* rhombohedral Cu3Se8 in #148: DFT (r2SCAN) incompressibility 52 GPa
* Ni2Co3O8 in C2/m: DFT (r2SCAN) incompressibility 183 GPa